Simulation summary

a-InGaZnO4 model prepared by cooling at 3 K/ps, interstitial H (charge 0; as H on metal; nearest metals Zn at 1.8 Å, Zn at 1.9 Å, In at 2.5 Å, Ga at 2.8 Å and Zn at 3.4 Å)
functional: HSE06 on r²SCAN geometries
remark: not checked against measurements; a learned potential made the glass; the structure isn't a minimum in HSE06; this form is never the stable one in HSE06
standard deviation of the whole ESR pattern from In, Ga and H hyperfine splittings: 19.9 mT
standard deviation of the whole ESR pattern from In, Ga and H hyperfine splittings (without the nucleus that adds most): 10.8 mT
participation ratio of the spin (as a share of a cell of about 170 atoms): 0.040